Computed values

Bi on Si's site in BeZnSi2As4 (I-4) was studied in the study of a defect (r2SCAN, against HSE06's band edges), where its mid-gap defect formation energy in the most favourable chemical-potential limit equals 1.39 eV and its ΔH_f of the defect at E_F = E_VBM + E_g/2 on its energetically preferred site, in its most favorable growth limit equals 1.39 eV.